{"compound": "Zn2BeS3", "space_group": "Cmc2_1, #36", "system": "(310) facet", "method": "r2SCAN+rVV10", "specific surface energy [J m-2]": 0.68}
{"compound": "FeNi7N", "space_group": "Pmma, #51", "method": "r²SCAN", "mass per unit volume [g cm⁻³]": 8.54, "decomposition energy (negative if stable) [meV/atom]": 60, "cohesive energy [eV/atom]": 4.67, "total density of states (TDOS) at E_F [per eV per atom]": 0.67}